Simulation summary

With r2SCAN, for the best-conducting or the mean polarisation, we obtain for CaGa [Cmcm] (remark: above a zero of ε1 at 3.91 eV that is too damped to count) an energy of the lowest plasmon for the best-conducting or the mean polarisation of 12.49 eV.
With r2SCAN with independent particles and HSE06's gap, at 589 nm, we obtain for RbInClF3 [Cmcm] a birefringence at 589 nm, if that lies below the direct gap of 0.099 and a refractive index at 589 nm, if that lies below the direct gap of 1.54.
With r2SCAN, we obtain for Al5Zn3Au4 [P-42m] a volume of 18.1 Å³ per atom.
Calculations on Zr2HfB2C2 [R-3m] with r2SCAN yield a volume of 11.7 Å³ per atom.